Q: What does optB88-vdW give for the (110) facet of CuGaIrPd in F-43m (film thickness 8.4 Å) (remark: doubtful: it includes the strain energy of another functional's geometry)?
A: The specific surface energy is 1.7 J/m².

Task: estimate the PET-OMat-S (machine-learned potential) result for the (100) surface of Hg2ZnS3 in Cmc21 (6.0 Å film).
Answer: specific surface energy 0.2 J/m²

Q: What does TM give for the (100) facet of CoYb3 in Pnma (film thickness 14.3 Å) (remark: doubtful: it includes the strain energy of another functional's geometry)?
A: The specific surface energy is 1.0 J/m².

Task: estimate the vdW-DF2 result for the (101) surface of Sr2PdGa10 in I4/mmm (4.3 Å film) (remark: doubtful: it includes the strain energy of another functional's geometry).
Answer: specific surface energy 0.6 J/m²

Task: estimate the HSE06 hybrid DFT result for the (100) facet of SnTa8 in I4/mmm (film thickness 4.9 Å) (remark: doubtful: it includes the strain energy of another functional's geometry).
Answer: specific surface energy 3.2 J/m²

Task: estimate the PET-OMat-S (machine-learned potential) result for the (001) facet of Mo2V7W2 in C2/m (film thickness 11.4 Å).
Answer: specific surface energy 2.9 J/m²

Task: estimate the vdW-DF2 result for the (101) surface of Ag3Cu7 in P4/mmm (11.2 Å film) (remark: doubtful: it includes the strain energy of another functional's geometry).
Answer: specific surface energy 0.7 J/m²

Task: estimate the HSE06 hybrid DFT result for the (010) surface of Li2CdGeS4 in Pmn21 (13.6 Å film).
Answer: specific surface energy 0.2 J/m²

Task: estimate the TM result for the (110) facet of Cs3H6Ir in Fm-3m (film thickness 6.3 Å) (remark: doubtful: it includes the strain energy of another functional's geometry).
Answer: specific surface energy 0.3 J/m²

Q: What does MS-PBEl give for the (110) facet of Al2SeSi in I-42d (film thickness 10.1 Å) (remark: doubtful: it includes the strain energy of another functional's geometry)?
A: The specific surface energy is 0.7 J/m².

Task: estimate the HSE06 hybrid DFT result for the (110) facet of In5Sc4Ti in P4/mmm (film thickness 6.6 Å) (remark: doubtful: it includes the strain energy of another functional's geometry).
Answer: specific surface energy 1.1 J/m²

Q: What does HSE06 hybrid DFT give for the (100) facet of MoPt2 in Immm (film thickness 9.6 Å) (remark: doubtful: it includes the strain energy of another functional's geometry)?
A: The specific surface energy is 2.5 J/m².

Task: estimate the HSE06 hybrid DFT result for the (10-11) surface of SrMg2As2 in P-3m1 (6.8 Å film).
Answer: specific surface energy 0.5 J/m²

Task: estimate the r2SCAN meta-GGA result for the (110) facet of Mn3TaTi2 in P4/mmm (film thickness 6.3 Å) (remark: doubtful).
Answer: specific surface energy 2.1 J/m²

Task: estimate the PET-OMat-S (machine-learned potential) result for the (11-20) facet of AuIn2SbSn2 in R-3m (film thickness 10.8 Å).
Answer: specific surface energy 0.2 J/m²

Task: estimate the SOGGA result for the (001) surface of Pd4Ag5 in I4/mmm (7.9 Å film) (remark: doubtful: it includes the strain energy of another functional's geometry).
Answer: specific surface energy 1.6 J/m²